Simulation summary

At the LAK on r²SCAN geometries level, a Zn atom (bonded to 4 O; 3.60 Å from the defect) at an O vacancy holding one H (charge +1; as H on metal; the missing O was bonded to 2 In and 2 Zn; nearest metals In at 2.1 Å, In at 2.3 Å, Zn at 2.5 Å, Zn at 3.1 Å and In at 3.7 Å) in non-crystalline In–Ga–Zn oxide with [In]:[Ga]:[Zn] = 2:1:2 (remark: such values missed their lab check; a learned potential made the glass) shows a quadrupole coupling C_Q of ⁶⁷Zn of 21.1 MHz. According to LAK on r²SCAN geometries, a Zn atom (bonded to 3 O; 2.57 Å from the defect) at interstitial H (charge -1; as a hydroxyl; nearest metals Zn at 2.4 Å, Zn at 2.4 Å, Zn at 2.6 Å, Zn at 2.6 Å and Zn at 3.3 Å) in amorphous gallium zinc oxide with an atomic Ga:Zn ratio of 1:5 (remark: such values missed their lab check; a learned potential made the glass; it may ionize in a larger cell; metals trap two of the electrons, and in HSE06 such forms are almost never as stable as charge +1; includes a lasting rearrangement of the glass) has a quadrupole coupling C_Q of ⁶⁷Zn of 56.1 MHz. According to r2SCAN meta-GGA, a Zn atom (bonded to 4 O; 3.82 Å from the defect) at an O vacancy (charge +2; the missing O was bonded to 1 In and 2 Ga; nearest metals In at 2.0 Å, Ga at 2.7 Å, Ga at 3.0 Å, Ga at 3.2 Å and Ga at 3.7 Å) in amorphous InGaZnO4 of low density (4.75 g/cm³) (remark: such values missed their lab check; a learned potential made the glass; includes a lasting rearrangement of the glass) has a quadrupole coupling C_Q of ⁶⁷Zn of 32.0 MHz and a field-gradient asymmetry η of 0.36. According to LAK on r²SCAN geometries, a Zn atom (bonded to 5 O; to 4 O without the defect; 2.99 Å from the defect) at an O vacancy (charge +2; the missing O was bonded to 2 In and 1 Ga; nearest metals In at 2.2 Å, Ga at 2.7 Å, Zn at 2.7 Å, In at 2.7 Å and Zn at 3.0 Å) in amorphous In-Ga-Zn oxide (In:Ga:Zn = 2:1:1) (remark: such values missed their lab check; a learned potential made the glass) has a quadrupole coupling C_Q of ⁶⁷Zn of 22.9 MHz.